Calculated properties

Ba5Sb3Br (P63/mcm, #193)
functional: r2SCAN+rVV10
heat of formation: -1.6 eV per atom

Ir(111) on TiO2-ended BaTiO3(001) (cubic perovskite structure)
functional: r2SCAN+rVV10
interfacial distance: 2.11 Å

F-43m GaP(110) on C2/c Nb2O5(100)
functional: r2SCAN+rVV10
work of separation (WoS): 0.407 J/m²
minimum interfacial distance: 1.67 Å
interfacial dipole: -0.556 eV

RuO2(110)/BaPd(010)
functional: r2SCAN+rVV10
work of separation (WoS): 2.14 J/m²
minimum interfacial distance: 2.56 Å
work function difference (RuO2 minus BaPd): 3.37 eV

A15 W3Si (Pm-3n)
functional: r²SCAN
bulk modulus B0: 297 GPa

Ag(110)/WS2 monolayer contact
functional: r2SCAN+rVV10 with HSE06 band edges
remark: this method failed a lab check: a barrier's change between two contacts, against spectra
Schottky barrier Φn: 0.401 eV
Schottky barrier Φp: 1.66 eV

YOF(0001)/LaTaO4(011)
functional: r2SCAN+rVV10
work of separation (WoS): 0.790 J/m²
minimum interfacial distance: 2.10 Å
interfacial dipole: -0.484 eV

F-43m BeTe(100) on Fm-3m BaS(100)
functional: r2SCAN+rVV10
work of separation (WoS): 0.737 J/m²
minimum interfacial distance: 1.99 Å
interfacial dipole: 1.50 eV

Mg2NF(001)/KErS2(10-14)
functional: r2SCAN+rVV10 with HSE06 band edges
remark: 4f levels left out
valence band lineup (Mg2NF measured from KErS2): 0.344 eV
conduction band lineup (Mg2NF measured from KErS2): 0.817 eV

interface between TiN(001) and YPO4(100) (zircon type)
functional: r2SCAN+rVV10 with HSE06 band edges
Schottky barrier Φn: 2.42 eV

R32 Ga7Te10(01-12) on P3221 SiO2(01-11)
functional: r2SCAN+rVV10 with HSE06 band edges
valence band lineup (Ga7Te10 measured from SiO2): 4.86 eV
conduction band lineup (Ga7Te10 measured from SiO2): -1.52 eV

Cmcm YSi(111) on Fm-3m NaCl(100)
functional: r2SCAN+rVV10
remark: this method failed a lab check: work of separation
work of separation (WoS): 0.374 J/m²